DFT results

Li2ZnGeO4 (C2/m)
functional: PBE+D3(BJ)
volume: 9.1 Å^3/atom

TiPt3Si4 (Pm), at 4.5 GPa
functional: PBE
volume: 15.1 Å^3/atom

Ba2TaIrO6 (P4/mmm), +1.5% biaxial strain in the (001) plane
functional: CHGNet 0.3.0 (machine-learned potential)
volume: 14.3 Å^3/atom

wurtzite AlN (P6_3mc)
functional: SevenNet-0+D3(BJ) (machine-learned potential)
c44: 99.14 GPa
polycrystalline Poisson's ratio ν (Hill average): 0.282
empirical Vickers hardness estimate: 15.31 GPa
longitudinal sound speed in the polycrystalline material: 10.11 km s⁻¹
polycrystalline shear wave velocity: 5.565 km s⁻¹
θ_D from the mean sound velocity: 846.1 K
measured: C44 125 GPa, Poisson's ratio 0.25 (ceramic, hot-pressed), Vickers hardness 1225 kgf/mm² (hexagonal), longitudinal speed of sound 10.45 km/s (ceramic, sintered, 1-2% porosity, typical value), transverse speed of sound 6333 m/s (wurtzite), Debye temperature 1150 K (298 K)

ilmenite-type CoSnO3, on the lattice of MnSnO3
functional: PBE
largest local magnetic moment (spin contribution): 2.589 μ_B

ordered Hf0.5Zr0.25Ti0.25N (Pmm2), -2% biaxial strain in the (001) plane
functional: PBE
volume: 11.1 Å^3/atom

TaNbO5 (P2/m), +0.75% shear strain between [001] and [010]
functional: r2SCAN
average nearest-neighbor distance: 1.936 Å
shortest Nb–neighbor distance in the first coordination shell: 1.868 Å
maximum first-shell Nb–neighbour separation r_max: 2.094 Å

Ta2MoVC4 (C2/m), +1% biaxial strain in the (001) plane
functional: r2SCAN
N(E) within ~0.2 eV of E_F: 0.378 states/eV per atom
strain energy: 4.307 meV atom⁻¹
average of the two in-plane principal stresses (tension taken as positive): 6.484 GPa